Crystal; System; Functional; Remark; Initial-state contribution to the O 1s binding energy shift from the average over O atoms in the defect-free film [eV]; Defect-induced initial-state shift in the O 1s binding energy of the same atom [eV]
amorphous InGaZnO4 (a-InGaZnO4); "O atom (bonded to 1 In, 1 Ga and 1 Zn; to 1 In, 1 Ga and 2 Zn without the defect; 2.49 Å from the defect) at an O vacancy (charge 0; the missing O was bonded to 2 Ga and 1 Zn; nearest metals In at 2.1 Å, Zn at 2.1 Å, Ga at 2.2 Å, Ga at 2.9 Å and In at 3.2 Å)"; r2SCAN; "not checked against measurements; a learned potential made the glass; with the core hole its sign may differ"; 0.05; 0.13